Simulation summary

Compound; Space group; Method; Result
CaYSi4; Immm; r2SCAN meta-GGA; ρ × λ (worst axis) 25.7 ×10⁻¹⁶ Ω m²
In2MoTeO8; Cmmm; HSE06 hybrid DFT; "calculated direct gap E_g^dir 0.54 eV; calculated fundamental gap including spin–orbit effects 0.32 eV; calculated lowest direct bandgap including spin-orbit interaction 0.56 eV"
W2Y5C7; Cmmm; r2SCAN meta-GGA; "C44 125 GPa; C55 49.1 GPa; C66 71.7 GPa"
Au2Y6Se3S; C2/m; r2SCAN meta-GGA; density of states at the Fermi energy including spin-orbit interaction 0.47 per eV per atom
Ga3Pt4MgCa2; P-4m2; r2SCAN meta-GGA; "average atomic basin volume of calcium from Bader analysis 13.6 Å3; average atomic basin volume of magnesium from Bader analysis 5.8 Å3; average atomic basin volume of platinum from Bader analysis 27.1 Å3; average atomic basin volume of gallium from Bader analysis 15.6 Å3"
Mo4VTi; C2/m; r2SCAN meta-GGA; bulk modulus 224 GPa
BiGaPt6; P4/mmm; r2SCAN meta-GGA; bulk modulus 203 GPa
MoPd2Ag; P4/mmm; r2SCAN meta-GGA; "ε_1 at 633 nm -1.4; imaginary part of the dielectric function at 633 nm 25"